{"compound": "La₈O₈SeTe₃", "space_group": "P4/mmm, No. 123", "method": "HSE06 hybrid DFT", "theoretical band gap including spin-orbit coupling [eV]": 2.55}
{"compound": "GaPt₃Sc₄", "space_group": "R3̄m, No. 166", "method": "r2SCAN meta-GGA", "EFG tensor eigenvalue Vzz for Ga [×10²¹ V/m²]": -2.42, "gallium electric field gradient (EFG) asymmetry parameter": 0.00, "magnitude of CQ(Ga) [MHz]": 10.0, "frequency of the uppermost Ga NQR line [MHz]": 5.00}
{"compound": "Ho₂Rb₃SmTe₆", "space_group": "C2/m, No. 12", "method": "r2SCAN+rVV10", "energy separation between the two highest valence bands [eV]": 0.00}
{"compound": "F₅PdRu", "space_group": "P1̄, No. 2", "method": "r2SCAN meta-GGA", "Ru–F nearest-neighbor distance [Å]": 1.94, "Pd–F nearest-neighbor distance [Å]": 2.15}
{"compound": "BiCsMg₄Sb₂", "space_group": "P4/mmm, No. 123", "method": "r2SCAN+rVV10", "theoretical minimum vertical gap between the valence and conduction bands [eV]": 1.37, "theoretical band gap including spin-orbit coupling [eV]": 0.72}
{"compound": "BaO₅Y₂Zn", "space_group": "Pnma, No. 62", "method": "r2SCAN meta-GGA", "energy separation between the two highest valence bands [eV]": 0.00}
{"compound": "Ge₂Sc₆Se₃Sn", "space_group": "C2/m, No. 12", "method": "r2SCAN meta-GGA", "E_f [eV atom⁻¹]": -1.3}
{"compound": "BaSnSr", "space_group": "F4̄3m, No. 216", "method": "r2SCAN+SOC", "VB spin splitting [meV]": 6, "valence-band spin-splitting coefficient α [eV Å]": 0.17, "spin splitting of the conduction band [meV]": 0.00}
{"compound": "CrNaO₄Tl", "space_group": "P2₁/m, No. 11", "method": "r2SCAN meta-GGA", "volume [Å³/atom]": 17}
{"compound": "Ta2CN", "space_group": "P4/mmm", "method": "r2SCAN meta-GGA", "modulus of rigidity (G) [GPa]": 189, "modulus of elasticity in tension [GPa]": 481, "negative ratio of transverse to axial strain": 0.27, "ρ [g/cc]": 14.8, "B [GPa]": 347, "universal elastic anisotropy index": 0.80}
{"compound": "Ba₃I₂O₅Sc₂", "space_group": "I4/mmm, No. 139", "method": "r2SCAN+rVV10", "EFG tensor eigenvalue Vzz for Sc [×10²¹ V/m²]": 4.99, "scandium electric field gradient (EFG) asymmetry parameter": 0.00, "magnitude of CQ(Sc) [MHz]": 26.5, "frequency of the uppermost Sc NQR line [MHz]": 5.69, "EFG tensor eigenvalue Vzz for I [×10²¹ V/m²]": 11.0, "iodine electric field gradient (EFG) asymmetry parameter": 0.00}
{"compound": "InScY₃", "space_group": "Cmcm, No. 63", "method": "r2SCAN meta-GGA", "Y–Sc nearest-neighbor distance [Å]": 3.33, "Y–In nearest-neighbor distance [Å]": 3.35}
{"compound": "AgAsF₇", "space_group": "Pnma, No. 62", "method": "r2SCAN shifted to the HSE06 gap", "index of refraction along a at a wavelength of 589 nm": 2.24, "refractive index along the b axis at 589 nm": 1.48, "refractive index at 589 nm for light polarized along c": 1.50}
{"compound": "KHgInF6", "space_group": "P-31c", "method": "r2SCAN meta-GGA", "hole eff. mass (ab plane) [m_0]": 25}
{"compound": "Ag₃Y₂Zn", "space_group": "Pmm2, No. 25", "method": "r2SCAN meta-GGA", "product of resistivity and electron mean free path along the least favourable axis [×10⁻¹⁶ Ω m²]": 16.0}
{"compound": "CsGa₂H₈K", "space_group": "R3̄, No. 148", "method": "r2SCAN meta-GGA", "EFG tensor eigenvalue Vzz for Cs [×10²¹ V/m²]": -0.41, "cesium electric field gradient (EFG) asymmetry parameter": 0.00, "magnitude of CQ(Cs) [MHz]": 0.034, "frequency of the uppermost Cs NQR line [MHz]": 0.007, "EFG tensor eigenvalue Vzz for K [×10²¹ V/m²]": 0.29, "potassium electric field gradient (EFG) asymmetry parameter": 0.00}